Simulation summary

We ran r²SCAN+rVV10 on electron self-trapping in BaP4Te2 in Pnma, No. 62 (remark: no self-trapped carrier was found) and found that its trapping energy is 0.00 eV.
When a small hole polaron in wolframite-type MgWO4 in P2/c, No. 13 is calculated with r2SCAN, the trapping energy is 0.71 eV, the level above valence band is 1.91 eV, the distortion energy is 1.20 eV and the hopping barrier is 0.22 eV.
We ran r²SCAN+rVV10 on a small hole polaron in ordered ZnTe0.5Se0.5 in Cm, No. 8 (remark: no self-trapped carrier was found) and found that its trapping energy is 0.00 eV.
We ran r2SCAN on a small hole polaron in K2NiF4-type Sr2SnO4 in I4/mmm, No. 139 and found that its trapping energy is 0.68 eV, its level above valence band is 2.03 eV, its distortion energy is 1.35 eV and its hopping barrier is 0.06 eV.